r2SCAN+rVV10 gives hexagonal Ga2W3Mo3Te6 (P-6) a cell volume per atom of 24.2 Å³/atom.
r²SCAN predicts that the (331) cubic Hf2RePt surface (Fm-3m) has a surface energy of 2.22 J/m^2.
r2SCAN+rVV10 gives Cs2HfO3 (Cmce) a ρ of 5.71 g/cc, a decomposition energy ΔE_d (compound minus competing phases) of 99 meV/atom and a cohesive energy of the solid of 5.46 eV per atom.
r²SCAN predicts that trigonal CrRh2Ir4 (P-31m) has an E_form of -0.07 eV per atom.